DFT results

DFT (r2SCAN) run on SrCaGa (Pnma) finished: resistivity–mean free path product along the worst axis = 26.3 ×10⁻¹⁶ Ω m²
DFT (r2SCAN) run on Y3Au2Al7 (R-3m) finished: resistivity–mean free path product along the worst axis = 27.1 ×10⁻¹⁶ Ω m²
DFT (r2SCAN) run on Sr2Pt4Sn3Sb (P-4m2) finished: resistivity–mean free path product along the worst axis = 81.5 ×10⁻¹⁶ Ω m²
r2SCAN+U run on TiO (titanium(II) oxide) (P1) finished: resistivity–mean free path product along the worst axis = 581 ×10⁻¹⁶ Ω m², current spin polarisation P = 99 %
DFT (r2SCAN) run on La2Ni9Al (Cmmm) finished: resistivity–mean free path product along the worst axis = 17.9 ×10⁻¹⁶ Ω m², current spin polarisation P = 21 %
DFT (r2SCAN) run on Ca3Cu2Al7 (R-3m) finished: resistivity–mean free path product along the worst axis = 24.8 ×10⁻¹⁶ Ω m²
r2SCAN+rVV10 run on YBiS (P4/nmm) finished: resistivity–mean free path product along the worst axis = 167 ×10⁻¹⁶ Ω m²
DFT (r2SCAN) run on Hf6BSb2 (P-62m) finished: resistivity–mean free path product along the worst axis = 143 ×10⁻¹⁶ Ω m²
DFT (r2SCAN) run on Ca2Pt3In (R-3m) finished: resistivity–mean free path product along the worst axis = 19.1 ×10⁻¹⁶ Ω m²
DFT (r2SCAN) run on La2MgGa7 (P-4m2) finished: resistivity–mean free path product along the worst axis = 17.6 ×10⁻¹⁶ Ω m²
DFT (r2SCAN) run on Sc4SnGeN (Cmcm) finished: resistivity–mean free path product along the worst axis = 32.4 ×10⁻¹⁶ Ω m², current spin polarisation P = 16 %
DFT (r2SCAN) run on Ti3Ru4Sn (Pmmm) finished: resistivity–mean free path product along the worst axis = 86.1 ×10⁻¹⁶ Ω m²